Relaxed structures from a DFT study of one Se atom on free-standing graphene with a single C vacancy whose 3 rim atoms are replaced by N

They can include metastable forms, forms that only their symmetry keeps from distorting, and reference structures, such as a clean host or a free molecule. Many lattices were held, and may come from another functional. Learned potentials proposed many of the starting structures, and made any amorphous part.

A sheet (68 C, 3 N and 1 Se atoms, net moment 1 μB), relaxed in r2SCAN+rVV10:
72
Lattice="14.7365 0 0 -7.3683 12.7622 0 0 0 14" pbc="T T F"
C 7.365 0.002 6.043
C 4.913 5.677 6.044
C 7.367 5.68 6.046
C 3.682 6.381 6.032
C 6.141 6.395 6.033
C 8.592 6.394 6.048
C 11.049 6.381 6.044
C -3.688 7.8 6.044
C -1.234 7.795 6.034
C 1.222 7.794 6.018
C 3.679 7.798 6.012
C 6.141 7.819 6.023
C -2.46 8.506 6.041
C -0.006 8.505 6.021
C 2.448 8.503 6.002
C 4.905 8.512 6.012
C 7.364 8.557 6.05
C -0.007 9.923 6.019
C 2.44 9.919 5.996
C 4.892 9.927 6
C -1.232 10.635 6.044
C 1.219 10.633 6.01
C 3.665 10.627 5.996
C 6.095 10.685 5.997
C 3.667 12.041 6.026
N 6.069 12.027 5.961
C 1.222 12.053 6.026
C 4.92 12.704 6.038
C 2.448 12.759 6.04
C 4.913 0.003 6.105
C 4.904 1.421 6.127
C 7.368 1.42 6.054
C 9.835 1.415 6.055
C 6.135 2.13 6.082
C 8.603 2.127 6.051
C 11.081 2.108 6.1
C 3.68 3.54 6.132
C 6.14 3.549 6.074
C 8.598 3.547 6.058
C 11.058 3.533 6.093
C 12.279 4.247 6.094
C 2.458 4.253 6.11
C 4.911 4.254 6.08
C 7.368 4.26 6.056
C 9.826 4.251 6.065
C -2.459 5.668 6.059
C -0.004 5.67 6.09
C 2.454 5.67 6.056
C 9.821 5.675 6.052
C -1.234 6.378 6.058
C 1.226 6.378 6.052
C 8.588 7.82 6.057
C -4.917 8.516 6.061
C -4.908 9.933 6.11
C -2.455 9.923 6.061
C 7.36 9.989 6.077
C -3.678 10.633 6.109
C -3.674 12.049 6.146
C -1.231 12.055 6.057
C 12.321 1.387 6.163
C 3.663 2.118 6.194
C -1.227 3.544 6.183
C 1.229 3.553 6.19
C -0.002 4.261 6.172
C -6.119 10.678 6.184
C 2.428 1.405 6.319
C -1.212 2.131 6.324
C -4.913 12.723 6.287
C 1.219 2.155 6.374
N -6.061 12.023 6.366
N 0.008 1.546 6.657
Se 0.073 0.283 8.039

A sheet (68 C, 3 N and 1 Se atoms, net moment 1 μB), relaxed in r2SCAN+rVV10:
72
Lattice="14.7365 0 0 -7.3683 12.7622 0 0 0 14" pbc="T T F"
N 6.071 12.014 6.008
C 7.367 0.001 6.134
C 7.372 1.42 6.139
C 9.839 1.412 6.128
C 8.608 2.125 6.133
C 8.602 3.545 6.148
C 7.373 4.258 6.148
C 4.915 5.676 6.139
C 7.371 5.678 6.147
C 3.684 6.38 6.134
C 6.144 6.393 6.132
C 1.221 7.794 6.134
C 3.679 7.797 6.113
C 6.142 7.816 6.127
C -0.007 8.505 6.145
C 2.447 8.502 6.107
C 4.905 8.508 6.111
C -0.008 9.924 6.134
C 2.439 9.917 6.089
C 4.89 9.922 6.088
C 1.218 10.632 6.107
C 3.664 10.624 6.074
C 6.091 10.676 6.08
C 3.669 12.038 6.088
C 1.223 12.051 6.113
C 4.923 12.701 6.081
C 2.451 12.757 6.111
C 4.915 0.005 6.206
C 4.909 1.422 6.214
C 12.327 1.382 6.203
C 6.141 2.13 6.167
C 11.087 2.104 6.169
C 3.685 3.542 6.213
C 6.144 3.548 6.16
C 11.063 3.53 6.184
C 9.831 4.248 6.163
C 12.284 4.244 6.2
C 2.461 4.255 6.206
C 4.915 4.254 6.167
C -2.457 5.667 6.182
C -0.003 5.671 6.205
C 2.456 5.671 6.162
C 9.823 5.672 6.166
C -1.233 6.379 6.184
C 1.226 6.378 6.166
C 8.594 6.391 6.163
C 11.051 6.381 6.171
C -3.69 7.802 6.181
C -1.235 7.796 6.167
C 8.588 7.818 6.183
C -2.462 8.506 6.184
C 9.816 8.518 6.199
C 7.365 8.551 6.167
C -2.459 9.926 6.204
C 7.359 9.986 6.201
C -1.233 10.636 6.166
C -1.23 12.055 6.162
C 3.671 2.12 6.27
C -1.222 3.539 6.271
C 1.232 3.555 6.276
C 0.001 4.26 6.267
C -4.915 9.936 6.27
C -3.68 10.634 6.266
C -3.675 12.053 6.276
C 2.437 1.408 6.38
C -1.197 2.12 6.354
C 1.217 2.152 6.409
C -6.132 10.667 6.353
C -4.897 12.742 6.409
N 0.02 1.502 6.59
N -6.058 12.03 6.59
Se 0.189 0.108 7.992

A sheet (68 C, 3 N and 1 Se atoms, net moment 1 μB), relaxed in r2SCAN+rVV10:
72
Lattice="14.7365 0 0 -7.3683 12.7622 0 0 0 14" pbc="T T F"
N -6.081 12.019 5.688
C 7.366 0.001 5.836
C 2.407 1.395 5.819
C 4.896 1.412 5.806
C 3.643 2.106 5.803
C 6.127 2.123 5.829
C 3.671 3.536 5.799
C 6.135 3.543 5.831
C 1.226 3.56 5.842
C 4.905 4.248 5.803
C 0 4.267 5.85
C 2.456 4.258 5.79
C -2.457 5.671 5.842
C -0.001 5.683 5.791
C 2.457 5.674 5.764
C 4.912 5.672 5.789
C 7.367 5.677 5.832
C -1.228 6.383 5.795
C 1.228 6.384 5.759
C 3.684 6.381 5.764
C 6.142 6.389 5.803
C 8.593 6.394 5.829
C 11.05 6.382 5.836
C -3.684 7.799 5.808
C -1.228 7.799 5.772
C 1.227 7.799 5.75
C 3.682 7.797 5.764
C 6.142 7.814 5.801
C 8.593 7.816 5.807
C -4.91 8.511 5.809
C -2.454 8.507 5.784
C -0.001 8.508 5.758
C 2.453 8.506 5.759
C 4.908 8.506 5.791
C 7.366 8.553 5.805
C -4.899 9.926 5.8
C -2.447 9.92 5.781
C 0 9.926 5.772
C 2.446 9.921 5.791
C 4.898 9.92 5.844
C 7.364 9.979 5.821
C -3.675 10.629 5.79
C -1.226 10.634 5.784
C 1.226 10.634 5.795
C -6.104 10.687 5.771
C -3.678 12.041 5.8
C -1.228 12.053 5.807
C 1.228 12.054 5.842
C -4.939 12.705 5.77
C -2.458 12.758 5.809
C 7.363 1.416 5.859
C 1.181 2.145 5.915
C 8.598 2.123 5.927
C 8.595 3.545 5.92
C -1.216 3.561 5.942
C -2.455 4.258 5.927
C 7.367 4.255 5.861
C 9.828 4.254 5.927
C 9.823 5.677 5.859
C 3.672 10.628 5.851
C 6.1 10.666 5.918
C 3.676 12.034 5.943
C 2.453 12.758 5.927
C 9.82 1.409 6.01
C 11.058 3.553 6.01
N 0.011 1.508 6.111
C -1.131 2.151 6.115
N 6.067 11.998 6.115
C 4.94 12.665 6.117
C 11.059 2.123 6.201
C 12.345 1.38 6.385
Se 11.779 1.708 8.312

A sheet (68 C, 3 N and 1 Se atoms, net moment 1 μB), relaxed in r2SCAN+rVV10:
72
Lattice="14.7365 0 0 -7.3683 12.7622 0 0 0 14" pbc="T T F"
Se 6.273 11.434 5.617
N 13.094 0.22 6.325
C 6.203 10.377 7.177
C 12.221 0.227 7.311
C 4.947 9.848 7.549
C 7.414 9.852 7.639
C 3.73 10.64 7.567
C 3.721 12.077 7.589
C -6.068 10.617 7.725
N -6.084 11.949 7.661
C 2.502 9.935 7.811
C 9.864 0.002 7.883
C 4.93 8.479 7.928
C 1.265 10.636 7.909
C 1.259 12.051 7.938
C -4.955 12.668 7.86
C 2.377 1.355 7.984
C 12.27 1.494 7.991
C 3.696 7.783 8.028
C 2.484 8.511 7.959
C 7.389 8.481 8.036
C -4.878 9.89 7.987
C 0.033 9.925 8.021
C -3.66 10.607 8.01
C -1.201 10.625 8.046
C -3.682 12.018 7.954
C -1.214 12.041 8.026
C -2.458 12.739 8.014
C 0.016 12.752 8.028
C 4.884 1.389 8.056
C 7.363 1.403 8.107
C 9.833 1.419 8.085
N -0.052 1.479 8.063
C 1.134 2.108 8.063
C 3.62 2.072 8.059
C 6.121 2.101 8.128
C -1.201 2.169 8.122
C 1.208 3.539 8.145
C 3.656 3.505 8.128
C 2.443 4.234 8.143
C 3.687 6.365 8.134
C 1.255 7.806 8.082
C 6.156 7.773 8.062
C 0.024 8.51 8.098
C -2.427 9.91 8.092
C 8.599 2.112 8.18
C 11.054 2.148 8.212
C 6.128 3.519 8.201
C 4.893 4.219 8.179
C 0.002 4.27 8.248
C 4.908 5.644 8.179
C 2.458 5.659 8.155
C 1.243 6.388 8.169
C 6.141 6.356 8.196
C -1.205 7.803 8.207
C 8.609 7.781 8.211
C -4.894 8.486 8.162
C -2.436 8.503 8.191
C 8.592 3.529 8.304
C -1.228 3.577 8.283
C 7.359 4.23 8.284
C 0.012 5.688 8.255
C 7.366 5.652 8.289
C -1.214 6.389 8.29
C 8.596 6.37 8.32
C -3.67 7.792 8.26
C 11.049 3.557 8.378
C 9.819 4.25 8.383
C -2.457 4.269 8.37
C -2.448 5.682 8.366
C 9.826 5.669 8.382
C -3.679 6.38 8.362
